Within r2SCAN, the (010) surface of W2MoVO8 (Cmm2) (3.4 Å film) (remark: doubtful) is found to have an E_surf of 1.37 J m⁻².